* monoclinic HfO2, Li incorporated on the Hf sublattice, charge -2, spin 1/2, about C1 symmetry, nucleus: Hf with 7 O at 2.04 to 2.26 Å, 4.76 Å from the atom with the most spin: DD-PBE0 on HSE06 geometries (remark: this charge is never the stable one; the isotropic part lacks core polarization) isotropic ¹⁷⁷Hf hyperfine coupling a 0.89 MHz, axial ¹⁷⁷Hf hyperfine coupling b (A∥ = a + 2b) 0.55 MHz